SevenNet-0 (machine-learned potential) run on ScZn2BiO6 (space group R3) finished: elastic constant C44 = 41.71 GPa, Poisson's ratio (Hill average) = 0.352, longitudinal speed of sound in a polycrystal = 5.690 km/s, transverse speed of sound in a polycrystal = 2.722 km/s, elastic Debye temperature = 396.1 K
MACE-MPA-0 (machine-learned potential) run on NbPdSi (space group P-62m) finished: elastic constant C44 = 128.9 GPa, Poisson's ratio (Hill average) = 0.326, longitudinal speed of sound in a polycrystal = 5.926 km/s, transverse speed of sound in a polycrystal = 3.014 km/s, elastic Debye temperature = 407.7 K
PET-MAD-S 1.6 (machine-learned potential) run on CdRb2F4 (space group I4/mmm) finished: elastic constant C44 = 12.81 GPa, Poisson's ratio (Hill average) = 0.319, longitudinal speed of sound in a polycrystal = 3.903 km/s, transverse speed of sound in a polycrystal = 2.011 km/s, elastic Debye temperature = 250.3 K
PBEsol run on InIr2Mg (space group Fm-3m) finished: elastic constant C44 = 118.0 GPa, Poisson's ratio (Hill average) = 0.293, longitudinal speed of sound in a polycrystal = 4.663 km/s, transverse speed of sound in a polycrystal = 2.522 km/s, elastic Debye temperature = 336.0 K
SevenNet-l3i5 (machine-learned potential) run on Lu4Ba3O9 (space group R32) finished: elastic constant C44 = 43.11 GPa, Poisson's ratio (Hill average) = 0.277, longitudinal speed of sound in a polycrystal = 4.785 km/s, transverse speed of sound in a polycrystal = 2.657 km/s, elastic Debye temperature = 346.8 K
PET-OMat-S (machine-learned potential) run on CuAgNa2Se2 (space group P-6m2) finished: elastic constant C44 = 9.28 GPa, Poisson's ratio (Hill average) = 0.314, longitudinal speed of sound in a polycrystal = 3.313 km/s, transverse speed of sound in a polycrystal = 1.724 km/s, elastic Debye temperature = 204.5 K
PET-MAD-S 1.6 (machine-learned potential) run on In4NAs2Bi (space group P3m1) finished: elastic constant C44 = 17.76 GPa, Poisson's ratio (Hill average) = 0.351, longitudinal speed of sound in a polycrystal = 3.539 km/s, transverse speed of sound in a polycrystal = 1.697 km/s, elastic Debye temperature = 189.6 K
PET-OMat-S (machine-learned potential) run on Sn2CuAuPd (space group P3m1) finished: elastic constant C44 = 13.94 GPa, Poisson's ratio (Hill average) = 0.407, longitudinal speed of sound in a polycrystal = 3.315 km/s, transverse speed of sound in a polycrystal = 1.314 km/s, elastic Debye temperature = 163.8 K
PET-OMat-S (machine-learned potential) run on AlNaS2 (space group P-3m1) finished: elastic constant C44 = 24.70 GPa, Poisson's ratio (Hill average) = 0.248, longitudinal speed of sound in a polycrystal = 6.385 km/s, transverse speed of sound in a polycrystal = 3.695 km/s, elastic Debye temperature = 463.0 K
r²SCAN run on GaCuGe (space group F-43m) finished: elastic constant C44 = 37.48 GPa, Poisson's ratio (Hill average) = 0.363, longitudinal speed of sound in a polycrystal = 4.360 km/s, transverse speed of sound in a polycrystal = 2.022 km/s, elastic Debye temperature = 267.6 K
PET-OMAD-S (machine-learned potential) run on PbSi7 (space group R3) finished: elastic constant C44 = 43.27 GPa, Poisson's ratio (Hill average) = 0.236, longitudinal speed of sound in a polycrystal = 5.341 km/s, transverse speed of sound in a polycrystal = 3.138 km/s, elastic Debye temperature = 384.1 K
HSE06 run on LiMgPdSn-type AlNiCoMn finished: elastic constant C44 = 126.2 GPa, largest spin moment on one atom = 3.796 μB, Poisson's ratio (Hill average) = 0.213, longitudinal speed of sound in a polycrystal = 6.203 km/s, transverse speed of sound in a polycrystal = 3.747 km/s, elastic Debye temperature = 536.9 K
HSE06 run on GaB3N3As (space group P3m1) finished: elastic constant C44 = 138.1 GPa, Poisson's ratio (Hill average) = 0.248, Vickers hardness (empirical estimate) = 20.95 GPa, longitudinal speed of sound in a polycrystal = 9.089 km/s, transverse speed of sound in a polycrystal = 5.264 km/s, elastic Debye temperature = 833.6 K
SevenNet-0 (machine-learned potential) run on Co3Ru3TiTa (space group P4mm) finished: elastic constant C44 = 65.54 GPa, Poisson's ratio (Hill average) = 0.404, longitudinal speed of sound in a polycrystal = 5.003 km/s, transverse speed of sound in a polycrystal = 2.010 km/s, elastic Debye temperature = 286.3 K
PET-OMAD-S (machine-learned potential) run on Pd7Ti (space group I4/mmm) finished: elastic constant C44 = 92.97 GPa, Poisson's ratio (Hill average) = 0.345, longitudinal speed of sound in a polycrystal = 4.985 km/s, transverse speed of sound in a polycrystal = 2.426 km/s, elastic Debye temperature = 332.7 K
PET-OMat-S (machine-learned potential) run on AlNi2Mo (space group P4/mmm) finished: elastic constant C44 = 142.0 GPa, Poisson's ratio (Hill average) = 0.320, longitudinal speed of sound in a polycrystal = 6.048 km/s, transverse speed of sound in a polycrystal = 3.111 km/s, elastic Debye temperature = 446.4 K
PET-OMat-S (machine-learned potential) run on ordered Cd0.5Zn0.5S0.875Se0.125 (space group P3m1) finished: elastic constant C44 = 18.83 GPa, Poisson's ratio (Hill average) = 0.327, longitudinal speed of sound in a polycrystal = 4.396 km/s, transverse speed of sound in a polycrystal = 2.227 km/s, elastic Debye temperature = 259.5 K
SOGGA11 run on IrPTe (space group P213) finished: elastic constant C44 = 91.36 GPa, Poisson's ratio (Hill average) = 0.252, longitudinal speed of sound in a polycrystal = 5.603 km/s, transverse speed of sound in a polycrystal = 3.227 km/s, elastic Debye temperature = 404.5 K
PET-OMAD-S (machine-learned potential) run on Al3Au2Y (space group P6/mmm) finished: elastic constant C44 = 54.33 GPa, Poisson's ratio (Hill average) = 0.284, longitudinal speed of sound in a polycrystal = 4.570 km/s, transverse speed of sound in a polycrystal = 2.512 km/s, elastic Debye temperature = 316.8 K
MACE-MPA-0 (machine-learned potential) run on TlCdSbCl6 (space group P312) finished: elastic constant C44 = 4.88 GPa, Poisson's ratio (Hill average) = 0.339, longitudinal speed of sound in a polycrystal = 2.472 km/s, transverse speed of sound in a polycrystal = 1.221 km/s, elastic Debye temperature = 126.1 K
SevenNet-0 (machine-learned potential) run on Mg3GeTe4 (space group I-42m) finished: elastic constant C44 = 8.70 GPa, Poisson's ratio (Hill average) = 0.401
Stillinger-Weber (force field) run on Zn7S2Se2Te3 (space group R3m) finished: elastic constant C44 = 28.28 GPa, Poisson's ratio (Hill average) = 0.324, longitudinal speed of sound in a polycrystal = 5.140 km/s, transverse speed of sound in a polycrystal = 2.621 km/s, elastic Debye temperature = 301.1 K
SevenNet-l3i5 (machine-learned potential) run on Cu2RhHf3 (space group P4/mmm) finished: elastic constant C44 = 43.54 GPa, Poisson's ratio (Hill average) = 0.397
SevenNet-l3i5 (machine-learned potential) run on Al2FeSi (space group P63/mmc) finished: elastic constant C44 = 49.04 GPa, Poisson's ratio (Hill average) = 0.325, longitudinal speed of sound in a polycrystal = 6.932 km/s, transverse speed of sound in a polycrystal = 3.530 km/s, elastic Debye temperature = 493.9 K